Simulation summary

Task: estimate the HSE06 on r2SCAN+rVV10 geometries result for Sr-Ta co-doped m-HfO2 (P21/c), 6.25 cat% Sr and 12.5 cat% Ta (zero pressure, one Hf26Ta4Sr2O64 SQS) (remark: not checked against measurements).
Answer: calculated band gap E_g (counting any defect levels) 5.2 eV

Task: estimate the HSE06 on r2SCAN+rVV10 geometries result for Ca and Hf co-doped wurtzite AlN (8.33% and 8.33% of cation sites, respectively) (film orientation (0001), +2% biaxial strain, single quasi-random Al40Ca4Hf4N48 supercell, lowest unconstrained path located for switching 48 formula units).
Answer: calculated band gap E_g (at the transition state) 3.8 eV

Task: estimate the DFT-LDA result for zinc blende Al0.67Sc0.33N with Zn on 2.08% of the cation sites and O on 2.08% of the anion sites (stress-free, one quasi-random Al31Sc16ZnN47O cell) (remark: the same calculation in HSE06 missed its lab check).
Answer: calculated band gap E_g (counting any defect levels) 2.6 eV

Task: estimate the HSE06 on r2SCAN+rVV10 geometries result for Sr-Sn co-doped h-BN-like AlN (12.5% Sr, 12.5% Sn of cation sites), constrained to be planar (zero pressure, one Al36Sr6Sn6N48 SQS) (remark: this method missed its lab check).
Answer: calculated band gap E_g (counting any defect levels) 2.6 eV